Computed values

In$_{4}$Pd$_{5}$Zr (P4/mmm), (101) surface, 9.8 Å slab
functional: r²SCAN
workfunction: 4.48 eV

NiCsC$_{2}$N$_{2}$Br (I4/mmm), V$_{\mathrm{N}}^{0}$, 28-atom supercell
functional: r²SCAN+rVV10
total magnetization of the cell: 5 μ_B
maximum local spin moment: 1.617 μ_B

CrGeO4 (I41md), (110) surface, 8.8 Å film
functional: r²SCAN+rVV10
magnetic moment per atom: 0.33 Bohr magnetons per atom

Al$_{3}$Ga$_{2}$P$_{5}$ (C2)
functional: HSE
computed energy gap: 2.30 eV

Ag2CdGeS4 (Pmn21), Hg substituting for Cd, 1 in 4
functional: HSE
a: 7.833 Å
b lattice parameter: 7.138 Å
c: 6.666 Å
doped-site bond distance d$_{avg}$, averaged over the 4 nearest neighbours: 2.578 Å
volume change per atom: 0.083 %

Sc2CoIn (P4/mmm)
functional: LDA
magnetic moment per atom: 0.09 Bohr magnetons per atom

MoWNb$_{2}$Se$_{8}$ (P1)
functional: HISS
DOS near E$_{F}$ (about ±0.4 eV): 0.327 states/eV per atom

NbTa$_{6}$ (R$\bar{3}$)
functional: r²SCAN+SOC
DOS near E$_{F}$ (about ±0.4 eV): 1.317 states/eV per atom